DFT results

When antipolar orthorhombic (Pbca) ZrO$_{2}$ doped with 12.5 cat.% Y, charge-compensated by oxygen vacancies on 3.12% of the O sites (film constrained in plane to the (001) net of the polar phase, biaxially strained by +2%, own lowest-energy orientation, alloy modeled by one Zr$_{28}$Y$_{4}$O$_{62}$ SQS) is calculated with HSE06 on r²SCAN+rVV10 geometries (remark: not checked against measurements; a more distorted form of the stress-free polar phase is lower), the highest occupied energy level vs. that of the ferroelectric Pca2_1 film, aligned on the anions is -0.08 eV and the CBM relative to the polar Pca21 film's CBM, anion-aligned is 0.25 eV.
We ran RPBE//rev-vdW-DF2 on the reaction Si2Cl6* → 2 SiCl3* on Si-terminated C54-TiSi2(111) precovered with 8.8 Si per nm² (surface cell area 1.36 nm²) (remark: DFT didn't follow the whole path; the clean surface's value is doubtful) and found that its ΔE$_{a}$,app (covered − clean), with gas-phase reference states is 0.14 eV.